DFT results

| compound | space group | case | functional | remark | ionisation energy [eV] |
|---|---|---|---|---|---|
| KAgSb₂S₄(100) | C2, no. 5 | film 17.1 angstroms in thickness | r2SCAN | - | 5.15 |
| cubic ZrOS(001) | - | film 11.4 angstroms in thickness | LDA | - | 5.05 |
| BAs | P3m1, no. 156 | isolated sheet, 4 layers thick | LDA | doubtful | 4.91 |
| ordered Ga₀.₇₅Al₀.₂₅N(112̄0) | P3m1, no. 156 | film 4.7 angstroms in thickness | AM05 | - | 5.41 |
| ordered LiCl₀.₆Br₀.₄(112̄0) | R3̄m, no. 166 | film 5.4 angstroms in thickness | LDA | - | 6.25 |
| Nowotny–Juza LiZnP(110) | - | film 18.3 angstroms in thickness | PBE+D3(BJ) | - | 4.12 |
| HgSiN₂(112̄0) | P3m1, no. 156 | film 9.4 angstroms in thickness | r2SCAN | doubtful: the cells may differ in a second way, such as a distortion that only some of them made, so their differences needn't come from the stated change | 5.51 |
| CaGeSi(112̄0) | R3m, no. 160 | film 9.8 angstroms in thickness | PBE+D3(BJ) | - | 3.26 |
| ferroelectric orthorhombic HfO₂(100) | - | film 7.8 angstroms in thickness | PBEsol | - | 7.24 |
| ordered K₀.₅Na₀.₅I(112̄0) | R3̄m, no. 166 | film 4.7 angstroms in thickness | PBEsol | - | 5.66 |
| InGaSe2 | Cm | sheet, 2 layers | PBE+D3(BJ) | doubtful | 5.51 |
| In₂Si₂O₇(110) | C2/m, no. 12 | film 10.5 angstroms in thickness | PBEsol | - | 7.17 |
| ordered Cd₀.₅Zn₀.₅O(112̄0) | P3m1, no. 156 | film 8.4 angstroms in thickness | LDA | - | 5.92 |
| rutile GeO₂(001) | P4₂/mnm, no. 136 | film 5.8 angstroms in thickness | PBEsol | - | 8.20 |
| Sn₂GeSSe₅ | - | isolated sheet | PBE | doubtful | 5.76 |
| ordered SnS₀.₅Se₀.₅ | - | isolated sheet | HSE06@PBE | - | 4.26 |
| ordered W₀.₅Mo₀.₅Se₂ | Pmma, no. 51 | isolated sheet, 2 layers thick | optB88-vdW | - | 5.24 |
| CdZnNF | P3m1 | (11-20) surface, 5.1 Å film | PBE | - | 4.81 |
| Cd2SSe | R-3m | (11-20) surface, 7.9 Å film | PBEsol | - | 5.27 |
| Al₄GeO₈(001) | C2/m, no. 12 | film 15.2 angstroms in thickness | HSE06@PBE | - | 7.94 |
| ordered GaTe₀.₅Se₀.₅ | R3m, no. 160 | isolated sheet, 2 layers thick | PBEsol+D3 | doubtful | 4.65 |
| zinc-blende SiC(110) | - | d_slab = 4.6 Å, hydrogen termination | PBE | - | 5.18 |
| CuPt-ordered GaAs₀.₅Sb₀.₅(112̄0) | - | film 6.2 angstroms in thickness | revPBE | - | 4.55 |
| Ge₂N₂O | - | film with its surfaces parallel to the (110) planes, ~9 Å thick, outermost N replaced by Sb | PBE | - | 4.82 |